Calculated properties

amorphous mixed oxide of indium, gallium and zinc in the atomic proportions 3:1:2, metal with a share of the trapped electrons at an O vacancy (charge 0); r²SCAN ΔSCF (remark: not checked against measurements; a learned potential made the glass; some sites may ionize in a larger cell; some sites include a lasting rearrangement of the glass); In 3d BE shift vs. the defect-free film's In mean (average of the 7 sites with 5 O as bonded neighbors): -0.36 eV
the reaction Al(CH3)2Cl* → Al(CH3)2* + Cl* on Mo(111); harmonic transition-state theory on rev-vdW-DF2 (remark: this method missed its lab check on barriers); log10 k$_{f}$(200 °C) in s⁻¹: 9.4; log10 k$_{f}$(300 °C) in s⁻¹: 9.9; log10 k$_{f}$(400 °C) in s⁻¹: 10.2; common logarithm of the rate constant of the back reaction in s⁻¹ per site, at 300 °C and unit coverages: 8.8; log10 of the reaction probability per gas-surface collision at 300 °C: 0.0
gas-phase protolysis Ni(CH2CHCH2)Cp + HCl → Ni(CH2CHCH2)Cl + CpH; r²SCAN-D4//ωB97X-D3(BJ) (remark: the same calculation in ωB97M-V missed its lab check on transition metals' reaction enthalpies); H(products) − H(reactants) at 298 K: 57.3 kJ mol⁻¹
OH/H-terminated GaN(10$\bar{1}$0) (one OH per surface Ga, one H per surface N), etch step *NH + HF(g) → F (on 1 H) + *NH-H (HF splitting its H-F bond), computational cell spanning 0.99 nm² in the surface plane; r²SCAN+rVV10; calculated thin-slab bandgap (before the etch step, surface states included): 2.88 eV
Ge(100)-(2×1), with one OH and one H on each dimer, and every OH on the same side of the row, reaction O-H* + Ti(OiPr)4 → O-Ti(OiPr)3* + iPrOH (first ligand exchange), 1.28 nm² cell; rev-vdW-DF2//r²SCAN+rVV10 (remark: r2SCAN+rVV10 missed its lab check on barriers; crowded by its periodic images); surface reaction barrier from the adsorbed reactant, E$_{act}$: 0.32 eV; E$_{TS}$ relative to separated reactants: -0.81 eV; reverse barrier from the adsorbed products: 0.35 eV
monoclinic (P21/c) HfO2 with Y on 6.25% of the cation sites and Ta on 6.25% of the cation sites, stress-free, one quasi-random Hf28Y2Ta2O64 cell; DFT (PBEsol) (remark: not checked against measurements); calculated energy band gap (counting any defect levels): 3.6 eV
clean (110) face of GaAs, reaction Mg (adatom) + Ga (top layer) → Mg (top layer) + Ga (adatom) (an adatom's exchange into the top layer), cell cross-section 1.35 nm² parallel to the surface; transition-state theory on HSE06-D3(BJ)//r²SCAN+rVV10 (remark: not checked against measurements); log10(k/s⁻¹) at 400 °C: 4.8; log10(k/s⁻¹) at 550 °C: 6.4; log10(k/s⁻¹) at 700 °C: 7.4
polar orthorhombic (Pca21) ZrO$_{2}$ with Ti on 6.25% of the cation sites, (111)-oriented film at +2% epitaxial strain, biaxial, one Zr$_{30}$Ti$_{2}$O$_{64}$ special quasirandom structure, uniform switching in which polar layers become spacers and vice versa; r²SCAN+rVV10 (remark: not checked against measurements); transition-state energy for polarization switching, relative to the initial polar state: 19.8 meV per formula unit; total energy change on polarization reversal with the dopant configuration frozen: 0.0 meV per formula unit; ½ΔP on switching, c-axis component: 43.0 μC/cm2; OOP spontaneous polarization: 24.5 μC/cm2
sulfur adatom on a free-standing trigonal-prismatic (2H) WSe$_{2}$ monolayer; HSE06 hybrid DFT (remark: the same atoms are lower as another defect; such sites, shapes and spins missed their lab check); M$_{tot}$ (spin only, q = 0): 0.0 Bohr magnetons; minimum S–Se distance for defect charge 0: 2.09 Å; vertical height of S above the outermost atomic layer of the monolayer, charge state 0: 2.00 Å; Bader charge of S for the defect in charge state 0: -0.41 e; M$_{tot}$ (spin only, q = -1): 1 Bohr magnetons; minimum S–Se distance for defect charge -1: 2.16 Å
isolated neutral Ar–La diatomic system, most stable electronic state found, E = 0 for the dissociated atoms; scalar-relativistic MP2 (remark: not checked against measurements); energy relative to the separated atoms at R = 0.9 Å: 263.7 eV; energy relative to the separated atoms at R = 1 Å: 182.4 eV; energy relative to the separated atoms at R = 1.1 Å: 126.0 eV; energy relative to the separated atoms at R = 1.2 Å: 86.89 eV; energy relative to the separated atoms at R = 1.3 Å: 60.95 eV; energy relative to the separated atoms at R = 1.4 Å: 43.16 eV
activated complex through which TiBr$_{4}$ and Al(CH$_{3}$)$_{3}$ exchange ligands in the gas phase to form Ti(CH$_{3}$)Br$_{3}$ and Al(CH$_{3}$)$_{2}$Br, singlet pathway, elementary step 2 of 2; ωB97X-D3(BJ); modulus of the imaginary frequency ω‡: 50 cm⁻¹; Σq_Hirshfeld (atoms of reactant 1): -0.13 e
Ta(NH$_{2}$)Cl$_{5}$(ads) on nitrogen-terminated ε-TaN(10$\bar{1}$1); r²SCAN+rVV10//rev-vdW-DF2 (remark: the same calculation in rev-vdW-DF2 missed its lab check; some starts fell apart, so it may be short-lived); ΔE$_{f}$ [Ta(s), HCl(g), NH$_{3}$(g), H$_{2}$(g) reference]: -8.17 eV